Within r2SCAN+rVV10, KNbO$_{2}$ (space group P6$_{3}$/mmc, No. 194) is found to have a computed minimum vertical gap between the valence and conduction bands of 1.72 eV.

ZrNb2O6F2 (space group Cmm2) was studied in HSE06, where its computed minimum vertical gap between the valence and conduction bands equals 4.71 eV.

C$_{17}$Si$_{15}$ (space group I$\bar{4}$3m, No. 217) was studied in r2SCAN, where its computed minimum vertical gap between the valence and conduction bands equals 1.69 eV.

Within r2SCAN+rVV10, SCl (space group Aea2) is found to have a computed minimum vertical gap between the valence and conduction bands of 2.79 eV.

Within HSE06, AlCoO$_{8}$V$_{2}$ (space group Cm, No. 8) is found to have a computed minimum vertical gap between the valence and conduction bands of 2.99 eV.

O$_{7}$P$_{2}$Sn (space group R$\bar{3}$, No. 148) was studied in HSE06, where its computed minimum vertical gap between the valence and conduction bands equals 6.70 eV.

Ge$_{3}$HfO$_{9}$Rb$_{2}$ (space group P6$_{3}$/m, No. 176) was studied in r2SCAN, where its computed minimum vertical gap between the valence and conduction bands equals 4.56 eV.

K$_{3}$PS$_{3}$ (space group R3m, No. 160) was studied in HSE06, where its computed minimum vertical gap between the valence and conduction bands equals 3.80 eV.

Within HSE06, ClFGe (space group P2$_{1}$/c, No. 14) is found to have a computed minimum vertical gap between the valence and conduction bands of 4.74 eV.

Within HSE06, BMg$_{3}$N$_{3}$ (space group P$\bar{6}$m2, No. 187) is found to have a computed minimum vertical gap between the valence and conduction bands of 2.57 eV.

O$_{4}$PaSb (space group I4$_{1}$/amd, No. 141) was studied in HSE06, where its computed minimum vertical gap between the valence and conduction bands equals 2.98 eV.

Rb3PO4 (space group P213) was studied in HSE06, where its computed minimum vertical gap between the valence and conduction bands equals 5.66 eV.

Within HSE06, CsAgO (space group I4/mmm) is found to have a computed minimum vertical gap between the valence and conduction bands of 2.75 eV.

Na4P2Se6 (space group Cmce) was studied in HSE06, where its computed minimum vertical gap between the valence and conduction bands equals 3.00 eV.

AlCuI$_{4}$ (space group I$\bar{4}$, No. 82) was studied in HSE06, where its computed minimum vertical gap between the valence and conduction bands equals 3.84 eV.

CaClNSr (space group R3m, No. 160) was studied in HSE06, where its computed minimum vertical gap between the valence and conduction bands equals 3.18 eV.